We ran PBEsol on RbInF2Cl2 (P4/mmm) and found that its lowest optical phonon frequency at Γ (imaginary shown as negative) is 48.88 1/cm, its average high-frequency dielectric constant is 2.651, its onset energy of strong light absorption (abs. coeff. 10/μm) is 4.740 eV, its power reflection coefficient at 589 nm is 7.062 %, its RI at 589 nm is 1.724 and its k (589 nm) is 0.000.

When L12 MnPt₃ (Pm3̄m) is calculated with PBEsol, the DOS near EF (about ±0.2 eV) is 0.797 states/eV per atom, the mean Fermi speed is 3.965 10⁵ m/s, the degree of spin polarisation around EF is 28.45 % and the maximum spin magnetic moment on a single atom is 3.683 μB. In experiments on MnPt3 (Pm-3m), the ordered moment is 3.72 μB (for Mn, Mn site, incompletely ordered alloy, polarized neutron diffraction).

When AgAlSe₂ (P4₂/m) is calculated with PBEsol, the formation energy per atom is -0.50 eV per atom.

We ran PBEsol+DMFT on ZnVAlO4 (Imma) and found that its computed band gap is 1.26 eV.

We ran HSE06 on Ba3Y (Pmm2) and found that its formation energy per atom is 0.25 eV per atom.

We ran r2SCAN on MgZr₃N (Pmmm) (uniaxial strain ε = -1.2% along [100]) (remark: without LO-TO splitting) and found that its highest optical phonon frequency at Γ is 577 1/cm.

We ran r2SCAN on chalcopyrite LiAlTe₂ and found that its lowest optical phonon frequency at Γ (imaginary shown as negative) is 54.53 1/cm, its average high-frequency dielectric constant is 5.559, its n∞ (orientational average) is 2.358 and its birefringence n∥ − n⊥ relative to the optic axis is 0.059.

We ran r2SCAN+D3(BJ) on ordered Mg₀.₄Cd₀.₂Zn₀.₄Te (Imm2) and found that its formation energy per atom is -0.71 eV per atom.

When Ge2N2S (I4/mmm) is calculated with AM05, the DOS near EF (about ±0.2 eV) is 0.401 states/eV per atom.

We ran WC on ordered Sn₀.₁Si₀.₇Ge₀.₂ (Cm) and found that its computed band gap is 0.19 eV.

We ran MS1 on HfO₂ (Pmn2₁) and found that its formation energy per atom is -3.63 eV per atom. Experimentally, HfO2 (monoclinic, P21/c) has a formation enthalpy of -1144.7 kJ/mol (298 K).

We ran r2SCAN-L on NbRuRhAl (I-4m2) (on the lattice of NbRuNiAl) and found that its computed band gap is 0.00 eV.